Calculated properties

compound, space group, theory, result
tetragonal AlPSe4, P-42c, HSE, calculated least direct gap 2.66 eV; calculated band gap with spin-orbit coupling 2.42 eV
monoclinic C12H18BrNO3, P21, r²SCAN + spin-orbit coupling, valence spin splitting 11 meV; valence spin splitting coefficient α 0.10 eV Å; conduction spin splitting 0.00 meV; conduction spin splitting coefficient α 0.12 eV Å
tetragonal CuNi2, I4/mmm, r²SCAN + spin-orbit coupling, "orbital moments (spins along c, Ni) 0.044 μB; orbital moments (spins along a, Ni) 0.052 μB"
triclinic LiCoPO4F, P-1, r²SCAN+U shifted to the HSE06 gap, refractive index at long wavelengths 1.88; electronic permittivity 3.52; refractive index at 589 nm 2.01; birefringence at long wavelengths 0.283; birefringence at 589 nm 0.438; Abbe number 6.2